DFT results

Compound; Space group; Theory; Result
tetragonal calcium titanium iridium germanide (Ca2TiIr4Ge3); P-4m2, #115; r2SCAN; "interband ε_2 at 0.5 eV 39; interband ε_2 at 0.75 eV 26; interband ε_2 at 1 eV 21; interband ε_2 at 1.25 eV 19; interband ε_2 at 1.5 eV 27; interband ε_2 at 2 eV 17"
orthorhombic praseodymium gallate; -; r2SCAN; enthalpy of formation -2.9 eV/atom
La4CuGa3; P4/mmm; r2SCAN; "unscreened intraband plasma energy 3.58 eV; lowest principal unscreened plasma frequency 3.49 eV; lowest plasmon excitation energy 11.75 eV; plasmonic quality factor −ε_1/ε_2 at 633 nm 0.16; solar-weighted absorptance of an optically thick sample 38 %; fraction of daylight transmitted by a 10-nm-thick film 19 %"
rhombohedral calcium arsenate; R-3m, #166; r2SCAN; "nearest-neighbour bond length d(As–O) 1.67 Å; nearest-neighbour bond length d(Ca–O) 2.21 Å"